{"compound": "Mo4SSe3Te4", "system": "two-dimensional crystal", "method": "HSE06 hybrid DFT", "remark": "doubtful", "ionization potential [eV]": 6.1}
{"compound": "LaAlO3", "space_group": "Imma", "system": "Ce substituting for La, 25% Ce", "method": "TASK", "net spin moment of the cell [μB]": 1, "largest spin moment on one atom [μB]": 0.951}
{"compound": "ordered Sn0.5Ge0.5Se2", "system": "two-dimensional crystal", "method": "DFT (PBE)", "electron affinity [eV]": 5.6}
{"compound": "Li2O4VW", "space_group": "P-1, no. 2", "method": "DFT (PBEsol)", "volume [Å³ per atom]": 9}
{"compound": "AgCdLi2", "space_group": "F-43m, no. 216", "system": "(110) facet, 11.4 Å thin film", "method": "DFT (PBEsol)", "theoretical band gap [eV]": 0.0}
{"compound": "MoZn7", "space_group": "Fm-3m, no. 225", "system": "neutral Mo vacancy, supercell of 32 atoms, under molybdenum-rich conditions", "method": "DFT (PBEsol)", "formation energy [eV]": 2.2}
{"compound": "Rh3Si2", "space_group": "P-3m1, no. 164", "system": "neutral interstitial O, cell size N_atoms = 30", "method": "DFT (PBEsol)", "density of states within about 0.4 eV of the Fermi level [states/eV per atom]": 0.332}
{"compound": "F8LiNaSc2", "space_group": "P2/m, no. 10", "method": "DFT (PBE)", "theoretical band gap [eV]": 6.0}
{"compound": "O5TaV", "space_group": "P21/m, no. 11", "system": "(010) facet, 9.3 Å thin film", "method": "DFT (PBEsol)", "ionization potential [eV]": 6.4}
{"compound": "AsB", "space_group": "P63/mmc, no. 194", "system": "two-dimensional crystal, 4 ML", "method": "r2SCAN meta-GGA", "electron affinity [eV]": 5.0}
{"compound": "ordered InP0.5Sb0.5", "space_group": "P3m1, no. 156", "system": "(11-20) facet, 4.4 Å thin film", "method": "RPBE", "ionization potential [eV]": 5.0}
{"compound": "TaW2", "space_group": "Fmmm, no. 69", "system": "neutral W vacancy, in-plane biaxial strain of -1.2%, (001) orientation (pseudocubic {110}), 36-atom simulation cell", "method": "DFT (PBE)", "density of states within about 0.4 eV of the Fermi level [states/eV per atom]": 0.596}
{"compound": "Cd2ZnTe3", "space_group": "I-4m2", "system": "(100) surface, 4.6 Å film", "method": "DFT (PBE)", "ionization potential [eV]": 5.3}
{"compound": "zinc-blende BP", "space_group": "F-43m", "system": "(110) surface, 6.4 Å film", "method": "DFT (PBEsol)", "mean distance to the nearest neighbour [Å]": 1.909, "distance between the film's outermost nuclei [Å]": 5.084, "shortest distance between two atoms [Å]": 1.888}
{"compound": "IrSbTe", "space_group": "Pca21, no. 29", "system": "(100) facet, 9.6 Å thin film", "method": "revPBE", "remark": "doubtful: it includes the strain energy of another functional's geometry", "surface energy [J/m²]": 0.9}
{"compound": "ordered Ga0.5Al0.5N", "space_group": "P3m1, no. 156", "system": "(11-20) facet, 6.3 Å thin film", "method": "PBE0@PBE", "theoretical smallest direct gap [eV]": 4.140}
{"compound": "CuNiZn2", "space_group": "Pmmm, no. 47", "system": "(110) facet, 8.4 Å thin film", "method": "r2SCAN meta-GGA", "remark": "doubtful: it includes the strain energy of another functional's geometry", "surface energy [J/m²]": 1.4}
{"compound": "Sn3S5Se", "space_group": "P3m1", "system": "Cl substituting for S (site 3 of 5), 5% Cl", "method": "PBE+D3(BJ)", "lattice constant a [Å]": 3.707, "lattice constant c [Å]": 17.59, "mean distance from the doped site to its 3 nearest neighbours [Å]": 2.762, "change in volume per atom [%]": 1.053}
{"compound": "HfSe2Te2Zr", "space_group": "P2/m, no. 10", "system": "two-dimensional crystal, 1 layer thick", "method": "rVV10", "work function [eV]": 5.0}
{"compound": "alumotantite (AlO4Ta)", "system": "(010) facet, 5.6 Å thin film", "method": "PET-MAD-S 1.6 (machine-learned potential)", "surface energy [J/m²]": 1.0}
{"compound": "SSeZr", "space_group": "P63mc, no. 186", "system": "Sb incorporated on the S sublattice, substituted fraction x = 1/8", "method": "r2SCAN+D3(BJ)", "remark": "doubtful", "density of states within about 0.4 eV of the Fermi level [states/eV per atom]": 0.305}
{"compound": "CNNbTa", "space_group": "Imm2, no. 44", "system": "(100) facet, 7.5 Å thin film", "method": "DFT (PBE)", "mean distance to the nearest neighbour [Å]": 2.142, "distance between the film's outermost nuclei [Å]": 5.805, "shortest distance between two atoms [Å]": 2.024}
{"compound": "PbTe", "space_group": "P63/mmc", "system": "(010) surface, 11.6 Å film", "method": "DFT (PBEsol)", "ionization potential [eV]": 4.6, "measured": "PbTe (Fm-3m): ionisation energy 4.9 eV (photoemission threshold)"}
{"compound": "ordered Hf0.5Zr0.5O2", "space_group": "Pmmn, no. 59", "system": "(010) facet, 5.4 Å thin film", "method": "MACE-MPA-0 (machine-learned potential)", "surface energy [J/m²]": 1.6}
{"compound": "ordered MoSe0.5S1.5", "space_group": "Cm, no. 8", "system": "two-dimensional crystal, 2 ML", "method": "DFT-LDA", "theoretical smallest direct gap [eV]": 1.606}
{"compound": "MgAl2O4", "space_group": "Imma", "system": "neutral O vacancy (next to 3 Al and 1 Mg), 28-atom cell", "method": "DFT (PBE)", "theoretical widest gap near the Fermi level [eV]": 2.394, "theoretical gap between filled and empty levels [eV]": 2.394}
{"compound": "CdNiSe2", "space_group": "R3m, no. 160", "system": "(11-20) facet, 4.1 Å thin film", "method": "DFT (PBE)", "surface energy [J/m²]": 0.3}
{"compound": "YSc2InN4", "space_group": "I-4m2", "system": "(100) surface, 11.6 Å film", "method": "HSE06 hybrid DFT", "theoretical smallest direct gap [eV]": 1.959}
{"compound": "MnCoPd2", "space_group": "Pmmm", "system": "(110) surface, 4.4 Å film", "method": "DFT (PBE)", "mean distance to the nearest neighbour [Å]": 2.550, "distance between the film's outermost nuclei [Å]": 2.320, "shortest distance between two atoms [Å]": 2.416}
{"compound": "TiPt3SSe7", "space_group": "Pm", "method": "PBE+D3(BJ)", "lattice constant a [Å]": 6.287, "lattice constant b [Å]": 3.669, "lattice constant c [Å]": 10.43}
{"compound": "insizwaite (Bi2Pt)", "system": "Zn incorporated on the Pt sublattice, 12.5% Zn substitution", "method": "DFT-LDA", "density of states within about 0.4 eV of the Fermi level [states/eV per atom]": 0.410}
{"compound": "Co4Nb4Pb3Sn", "space_group": "P-43m, no. 215", "method": "DFT (PBEsol)", "shear modulus (Hill average) [GPa]": 70.97, "Young's modulus (Hill average) [GPa]": 186.0, "highest zone-centre vibration of the computed cell [cm⁻¹]": 280.4, "energy of mixing from NbCoSn and NbCoPb in the F-43m structure [meV/atom]": 0.745, "Poisson's ratio (Hill average)": 0.310, "longitudinal speed of sound in a polycrystal [km/s]": 4.936}